Formula	Space group	System	Method	Remark	Result
Lu2SO2	Ima2	-	rVV10	-	hole effective mass mh* harmonically averaged over directions 1.771 m_e
Ga2InScO6	Cm	-	GGA-PBEsol	doubtful	hole effective mass mh* harmonically averaged over directions 1.155 m_e
ZrPtS2Se2	Pm	sheet, 2 layers	r2SCAN+D3(BJ)	-	hole effective mass mh* harmonically averaged over directions 0.678 m_e
In3Sc3Y2N8	Cmm2	-	GGA-PBE	-	hole effective mass mh* harmonically averaged over directions 0.492 m_e; VRH shear modulus G 104.5 GPa; Hill Young's modulus EH 259.5 GPa